Simulation summary

monoclinic MnV2Br6 in C2/m by SOGGA (remark: not the ground state; doubtful: it includes the strain energy of another functional's geometry) => formation enthalpy -0.87 eV/atom
Cu4SnSiSe2Te4 in Cm by PBEsol+D3 => volume 24.2 Å^3/atom
GaAl3N3P in Cm, neutral O interstitial, 32-atom cell, from the pure elements by DFT (LDA) (remark: doubtful: it includes the strain energy of another functional's geometry) => defect formation energy -1.70 eV
cubic Ta (tantalum) in Im-3m, (001) slab, film thickness 11.5 Å by DFT-r2SCAN => surface energy γ 2.71 J m⁻² [experiment: Ta (bcc, Im-3m): mean surface energy 2.9 J/m² (value for 0 K)]
orthorhombic AlIn6Mg5 in Immm, neutral In vacancy defect (VIn) (next to 1 Al, 4 In and 7 Mg), supercell size: 36 atoms by DFT-HSE06 => density of states N(E) averaged over approximately EF ± 0.4 eV 0.359 states/eV per atom
hexagonal Ga5RhZr3 in P-62m, (10-10) slab, film thickness 22.9 Å by r2SCAN+SOC => density of states N(E) averaged over approximately EF ± 0.2 eV 0.333 states/eV per atom
monoclinic NbZrLaN3 in P21/m by PET-OMAD-S (machine-learned potential) => volume 13.1 Å^3/atom
hexagonal Ru2ZrBa3O9 in P63/mmc by r2SCAN+rVV10 => formation enthalpy -2.63 eV/atom
Cd2Ge2PBi2As in C2 by PET-OMat-S (machine-learned potential) => G_VRH 16.45 GPa, E_VRH 43.60 GPa, maximum zone-centre vibrational frequency of the computational cell 300.6 cm⁻¹, Cd2Ge2PAs3–Cd2Ge2PBi3 mixing energy (C2 endmembers as reference) 31.58 meV per atom, Poisson's ratio (Hill) 0.325, vL (polycrystal) 3.205 km s⁻¹
rhombohedral tungsten disulfide by r2SCAN+D3(BJ) => c44 16.74 GPa, Poisson's ratio (Hill) 0.217
trigonal Al2InPSb2 in P3m1, (11-20) slab, film thickness 10.7 Å by DFT (LDA) => calculated band gap 0.58 eV
β-Ga2Se3 in Cc, P substituting for Ga (site 2 of 2), 1 in 12 by DFT-r2SCAN => lattice parameter along the a axis 6.818 Å, lattice constant b 11.78 Å, unit cell dimension c 6.653 Å, average distance from the dopant site to its 4 nearest neighbors 2.509 Å, per-atom volume change ΔV/V0 1.856 %